clean (110)-oriented RuAl surface, surface Ru atom (bonded to H, 6 Al and 4 Ru; level with the adsorbate-free surface's top heavy atom) beside reacted SiH2I2 (split into SiH (on Ru), H (on Ru), I (on Ru) and I (on Al and Ru)), coverage = 1.00/nm2
functional: PBEsol ΔSCF on r²SCAN+rVV10 geometries
remark: its lab check passed, but had no case like this; other products may be lower
EB(Ru 3d5/2) − EB(substrate Ru 3d5/2): -0.09 eV